First-principles data

We ran r2SCAN+rVV10 on Cs3MgBr6 (cesium magnesium bromide) (Cmc21, no. 36) and found that its N(EF) is 0.047 per eV per atom.